Computed values

| crystal | symmetry | case | theory | remark | atomic volume [Å³ per atom] |
|---|---|---|---|---|---|
| Fe<sub>2</sub>Zr<sub>2</sub>AsI | R3m, rhombohedral | at 10 GPa | GGA-PBE | - | 16.8 |
| AlGaInScS<sub>6</sub> | R3, rhombohedral | (11-20) biaxial strain, ε = -0.5% | PET-OMAD-S+D3(BJ) (machine-learned potential) | - | 18.7 |
| Co<sub>2</sub>RuNb | Pmm2, orthorhombic | -0.5% uniaxial strain parallel to [100] | GGA-PBEsol | - | 12.5 |
| ordered Ga<sub>0.5</sub>Al<sub>0.5</sub>As<sub>0.875</sub>Sb<sub>0.125</sub> | Pm, monoclinic | - | GFN1-xTB (tight binding) | - | 23.4 |
| SrCaO2 | R-3m | - | GGA-PBE | - | 15.9 |
| AlCuAg | C2/m, monoclinic | (001) biaxial strain, ε = -1.5% | EAM (force field) | doubtful: it relaxed to a cell whose proportions differ from the given one's by over 8% | 15.2 |
| GeSi3O8 | Pmmm | at 5 GPa | rigid-ion Morse (force field) | - | 8.5 |
| W2MoGe3Si3 | Cm | -1.5% uniaxial strain along [001] | SevenNet-0 (machine-learned potential) | - | 14.5 |